First-principles data

[r2SCAN+rVV10] orthorhombic Si2Se in Pmmn, No. 59: compression modulus = 40 GPa
[r2SCAN meta-GGA] cubic Zr3Zn3N in Fd-3m, No. 227: compression modulus = 139 GPa
[r2SCAN+rVV10] KCuSe in P63/mmc: compression modulus = 43 GPa
[r2SCAN+rVV10] tetragonal MgHgSi2P4 in I-4, No. 82: compression modulus = 84 GPa
[r2SCAN+rVV10] KCu2TaSe4 in Ama2: compression modulus = 27 GPa
[r2SCAN+U+rVV10] monoclinic VSCl in C2/m, No. 12: compression modulus = 34 GPa
[r2SCAN meta-GGA] monoclinic Y4Pd2InGe4 in C2/m, No. 12: compression modulus = 95 GPa
[DFT (PBEsol)] triclinic Gd3CuO6 in P-1, No. 2: compression modulus = 139 GPa
[r2SCAN meta-GGA] orthorhombic Ti3Sn in Cmcm, No. 63: compression modulus = 110 GPa
[r2SCAN meta-GGA] orthorhombic SrMgAg2 in Pna2_1, No. 33: compression modulus = 44 GPa
[r2SCAN meta-GGA] hexagonal ScNb2B6 in P6/mmm, No. 191: compression modulus = 265 GPa
[r2SCAN meta-GGA] orthorhombic Zr3PbN in Cmcm, No. 63: compression modulus = 127 GPa